Simulation summary

At the r²SCAN level, P solute at the (10-12)[1-210] symmetrical tilt grain boundary in hcp Ru (Ru-site substitution, d = 1.9 Å from the GB plane, GB area per solute 0.69 nm²) (remark: this method missed its lab check) shows a dopant or impurity segregation energy, bulk Ru substitutional site as zero (negative if trapped) of -0.75 eV.